First-principles data

Within rev-vdW-DF2, the reaction Al(N(CH3)2)3* → Al(N(CH3)2)2* + N(CH3)2* on Al-terminated RuAl(100) precovered with 1.9 PF3 per nm² (1.61 nm² cell) (remark: this method missed its lab check on clean surfaces' barriers; only an estimate, as no saddle converged; a reactant or product has no intact minimum) is found to have a transition-state energy relative to the gas-phase reactant of -1.97 eV and a TS energy shift, covered minus clean surface, gas-referenced of 0.20 eV.
Within DFT (PBEsol), copper substituted for aluminum at the coincidence-site-lattice (CSL) interface of Al3Sc(111) and Ti(0001) (one solute per 0.87 nm² of interface, lattice-matched at 1:4 surface cells with a 0° twist, mismatch strain of -1.6% and -1.6% taken up by Ti) (remark: the same calculation in r2SCAN missed its lab check; an idealized interface, with no sites tried inside the Ti; the conductor would break within itself first) is found to have a Rice-Wang change in work of separation per solute atom, solute on the Al3Sc fracture surface (negative if embrittling) of 0.19 eV.
The reaction O-TiCl3* + H2O → O-TiCl2(OH)* + HCl (co-reactant's ligand exchange; following O-H* + TiCl4 → O-TiCl3* + HCl; the grafted Ti is bonded to two O of the surface) on hydroxylated monoclinic HfO2(-111), with 2.3 terminal OH and 2.3 bridging OH per nm² (1.31 nm² cell) was studied in HSE06-D3(BJ)//r²SCAN+rVV10 (remark: the saddle covers only part of the step), where its calculated E_gap (thin slab, incl. surface states, TS) equals 3.51 eV.
the gas-phase proton-transfer reaction MoO2(NH2)Cl + NH3 → MoO2(NH2)2 + HCl was studied in ωB97M-V//ωB97X-D3(BJ) (remark: this method missed its lab check on transition metals' reaction enthalpies), where its ΔH_rxn at 298 K equals 58.1 kJ mol⁻¹, its Gibbs free energy of reaction at 100 °C and 1 bar equals 60.4 kJ mol⁻¹, its Gibbs free energy of reaction at 200 °C and 1 bar equals 60.6 kJ mol⁻¹, its Gibbs free energy of reaction at 300 °C and 1 bar equals 60.6 kJ mol⁻¹ and its Gibbs free energy of reaction at 400 °C and 1 bar equals 60.4 kJ mol⁻¹.
Within HISS, N replacing O in cubic indium(III) oxide (spin magnetic moments of 1 and 0 μB in charge states +2 and +1, respectively) (remark: one charge is never the lowest (negative U); the host also self-traps holes; from an extrapolated curve; such barriers missed their lab check, and real ones can be far lower) is found to have a classical barrier to hole trapping by the defect in charge state +1, from configuration-coordinate curves of 0.12 eV.
Within optB86b-vdW on r²SCAN geometries, Cr replacing Rh in RhAl (rhodium aluminide) [Pm-3m, #221] (chemical potentials bounded by the elemental phases or spontaneous vacancy formation, competing compounds not considered) (remark: not checked against measurements) is found to have a Cr impurity formation energy in the Rh-rich limit, referenced to bulk Cr of 2.21 eV and a Cr impurity formation energy in the Al-rich limit, referenced to bulk Cr of 0.48 eV.
Within r²SCAN on HSE06 geometries, Ga at a substitutional site next to Co at an interstitial site in diamond cubic silicon [Fd-3m, #227] (charge 0, spin 1, about C3v symmetry, nucleus: Si with 3 Si at 2.35 to 2.36 Å, 1 Ga at 2.45 Å and 1 Co at 2.72 Å, 2.72 Å from the atom with the most spin, mean of 3 alike) (remark: the isotropic part lacks core polarization) is found to have an isotropic part of the ²⁹Si hyperfine tensor of -16.5 MHz and an anisotropic part b of the silicon-29 hyperfine interaction (where A∥ = a + 2b) of -1.41 MHz.
P42/nmc tetragonal HfO2, Gd on 6.25% of cation sites, compensating O vacancies on 1.56% of O sites (in-plane lattice fixed to the polar phase's (111) plane at 0% biaxial strain, most stable orientation of this phase, one Hf30Gd2O63 special quasirandom structure) was studied in HSE06 on r²SCAN+rVV10 geometries (remark: not checked against measurements; the tetragonal cell is distorted, and is tetragonal only on average; 4f levels left out), where its HOMO energy relative to the polar Pca2_1 film, anion-aligned equals -0.08 eV and its CBM relative to the polar Pca21 film's CBM, anion-aligned equals 1.15 eV.
Within r²SCAN+rVV10, non-polar orthorhombic (Pbcn) Hf0.5Zr0.5O2 with Sn on 6.25% of the cation sites (clamped to the polar phase's (001) plane at 0% biaxial strain, in its own lowest orientation, one quasi-random Hf15Zr15Sn2O64 cell) is found to have an average effective coordination number of Sn of 5.9, a d_mean(Sn), bond length of 2.076 Å, an average effective coordination number of Hf of 5.9, a d_mean(Hf), bond length of 2.092 Å, an average effective coordination number of Zr of 5.8 and a d_mean(Zr), bond length of 2.108 Å.
the reaction RhCl(CO)2* → Rh(CO)2* + Cl* on Si-terminated MnP-type RhSi(011) (axes b < a < c) precovered with 7.6 Cl per nm² (1.58 nm² cell) was studied in rev-vdW-DF2 (remark: this method missed its lab check on clean surfaces' barriers; the layer rearranges into a higher form than its reference, and a lower one may exist; an adsorbed state may be short-lived), where its activation energy from the adsorbed reactant equals 0.12 eV.
Within r2SCAN meta-GGA, heavily Ti-doped ZnO (P6₃mc) at a doping level of 5.9×10²⁰ cm⁻³ (1.39% of Zn replaced) (neutral dopants in a periodic supercell, lattice constants fixed at the undoped r2SCAN values, 3m site symmetry) (remark: not checked against measurements) is found to have an interatomic distance from Ti averaged over its first nearest neighbors (1NN) of 1.843 Å, a shortest Ti nearest-neighbor distance of 1.840 Å, a maximum nearest-neighbour distance of Ti of 1.844 Å, a Ti off-center displacement of 0.02 Å and an average nearest-neighbor distance of the replaced atom in the undoped crystal of 1.973 Å.
Within r²SCAN ΔSCF on HSE06+D3(BJ) geometries, an O atom (bonded to 3 Hf at 2.00 to 2.30 Å; 3.5 Å from the defect's centre; 6.7 Å into the amorphous HfO2 from the interface) at an O vacancy (charge +2; 6.2 Å into the amorphous HfO2 from the interface) in a stack of amorphous HfO2 film on a monolayer of WS2 (remark: atoms' shifts narrowly missed their lab check; one small model of the interface; includes a wider rearrangement of the stack) is found to have a ΔE_B(O 1s) relative to the same atom in the defect-free system of 0.89 eV.
Within r2SCAN meta-GGA, sulfur on the nitrogen site at the undissociated basal-plane screw dislocation in GaN (gallium(III) nitride) [P6_3mc, #186] (Burgers vector 1/3⟨11-20⟩, line along ⟨11-20⟩, core structure: shuffle set, in the middle of a six-membered ring, one defect per 12.7 Å of line) (remark: this method missed its lab check in Si) is found to have a defect–dislocation binding energy at E_F = E_V + 0.16 eV, positive for attraction of 0.93 eV and a defect–dislocation binding energy at E_F = E_V + 2.15 eV, positive for attraction of 0.93 eV.
Within HSE06 hybrid DFT, V_Ga near the Si3N4/Al0.25Ga0.75N interface on the polar faces of Al0.25Ga0.75N (depth 0.7 Å into Al0.25Ga0.75N from interface 1 (metal-face Al0.25Ga0.75N(0001)/Si3N4 interface), bonded to 4 N) (remark: one site in one model; this method missed its lab check) is found to have an isotropic 14N hyperfine parameter at the most spin-polarized atom in charge state +2 of 28.6 MHz.
Within r2SCAN meta-GGA, an In atom (bonded to 5 O at 2.06 to 2.26 Å) in In-Ga-Zn oxide (amorphous, 3:1:1 metal atomic ratio) (quenched sample no. 5, free of defects) (remark: such values missed their lab check, which had only other elements; a learned potential made the glass; the sign means little, as η is near 1) is found to have a nuclear quadrupole interaction constant C_Q(¹¹⁵In) of -163 MHz and a quadrupole asymmetry parameter η of 0.97.
the reaction HCOOH* → CHOH* + O* on Mo(321) precovered with 9.0 CO per nm² (1.11 nm² cell) was studied in r²SCAN+rVV10//rev-vdW-DF2 (remark: the same calculation in rev-vdW-DF2 missed its lab check on clean surfaces' barriers; the surface itself rearranges; the layer has a lower arrangement that the search missed; the barrier may be too high, as the path starts above the reactants' lowest state; the layer rearranges into a higher form than its reference, and a lower one may exist; the search may have missed a lower arrangement of the layer), where its activation energy from the adsorbed reactant equals 0.72 eV.